DFT results

Formula  Space group  System  Method  Remark  Result
WMoN2  Pmm2  +1.5% uniaxial strain along [100]  r2SCAN  -  longest distance from Mo to its first shell of neighbours 2.226 Å; mean transverse strain -0.356 %
MoWSSe3  Cm  -2.4% isotropic strain within the (100) plane  PBE+D3(BJ)  -  longest distance from Mo to its first shell of neighbours 2.521 Å; strain normal to the (100) plane 0.953 %
WMo2NbSe8  Pmm2  -0.75% isotropic strain within the (010) plane  r2SCAN+D3(BJ)  -  longest distance from Mo to its first shell of neighbours 2.534 Å; strain normal to the (010) plane 0.328 %
ReMoS3Se  Pmm2  -1.6% strain applied along the [010] axis  rev-vdW-DF2  -  longest distance from Mo to its first shell of neighbours 2.542 Å; mean transverse strain 0.199 %
WMo5  P2/m  -1.5% uniaxial strain along [100]  PBEsol  -  longest distance from Mo to its first shell of neighbours 2.728 Å; mean transverse strain 0.490 %
Co2MoTi3  Fmm2  +3% strain applied along the [100] axis  PBE  doubtful  longest distance from Mo to its first shell of neighbours 3.198 Å
ReMo3S5Se3  Cm  -2.4% isotropic strain within the (100) plane  PBE+D3(BJ)  -  longest distance from Mo to its first shell of neighbours 2.551 Å; strain normal to the (100) plane 0.974 %
α-MoO3  Pnma  +2% uniaxial strain along [100]  rev-vdW-DF2  -  longest distance from Mo to its first shell of neighbours 1.945 Å; mean transverse strain -0.169 %
Mo2WSi6  C222  -  PBEsol  -  longest distance from Mo to its first shell of neighbours 2.669 Å
MoWO6  Imma  +1% isotropic strain within the (100) plane  r2SCAN  -  longest distance from Mo to its first shell of neighbours 1.915 Å; strain normal to the (100) plane -0.129 %
MoNbGe2Si2  Pm  -1.5% isotropic strain within the (001) plane  r2SCAN  -  longest distance from Mo to its first shell of neighbours 2.780 Å; strain normal to the (001) plane 0.686 %
Mo4S3Te5  Pm  +3% isotropic strain within the (001) plane  PBE+D3(BJ)  -  longest distance from Mo to its first shell of neighbours 2.743 Å; strain normal to the (001) plane -1.365 %
IrMoTi2Si4  Pm  -1.5% isotropic strain within the (001) plane  PBE  -  longest distance from Mo to its first shell of neighbours 2.630 Å; strain normal to the (001) plane 2.105 %
Mo2WTaP4  Cm  -2% isotropic strain within the (100) plane  PBE  -  longest distance from Mo to its first shell of neighbours 2.515 Å; strain normal to the (100) plane 1.111 %
Mo2Nb2Se5Te3  Pm  +0.8% strain applied along the [001] axis  PBE+D3(BJ)  -  longest distance from Mo to its first shell of neighbours 2.723 Å; mean transverse strain -0.133 %
Mo2ZrHfSi2  Pmc2_1  -  r2SCAN  -  longest distance from Mo to its first shell of neighbours 2.738 Å
WMo3S8  Pmm2  -1.6% isotropic strain within the (010) plane  PBE+D3(BJ)  -  longest distance from Mo to its first shell of neighbours 2.395 Å; strain normal to the (010) plane 0.544 %
MoW3Se4Te4  Cm  -0.8% isotropic strain within the (100) plane  PBE+D3(BJ)  -  longest distance from Mo to its first shell of neighbours 2.698 Å; strain normal to the (100) plane 0.361 %
AgIrMoW  Pmm2  -0.8% strain applied along the [100] axis  LDA  -  longest distance from Mo to its first shell of neighbours 2.818 Å; mean transverse strain 0.211 %
MoW2Si6  C222  -  PBE  -  longest distance from Mo to its first shell of neighbours 2.697 Å
WMo3  P2/m  +1.5% biaxial strain in the (001) plane  PBEsol  -  longest distance from Mo to its first shell of neighbours 2.761 Å; strain normal to the (001) plane -1.280 %
ReMo2  Fmmm  +1% isotropic strain within the (001) plane  PBEsol  -  longest distance from Mo to its first shell of neighbours 2.721 Å; strain normal to the (001) plane -0.930 %
Mo3WN4  Fmm2  +1.6% strain applied along the [010] axis  PBEsol  -  longest distance from Mo to its first shell of neighbours 2.206 Å; mean transverse strain -0.367 %
MoTi3Si3Ge  Pmm2  +0.8% isotropic strain within the (100) plane  r2SCAN  -  longest distance from Mo to its first shell of neighbours 2.939 Å; strain normal to the (100) plane -0.722 %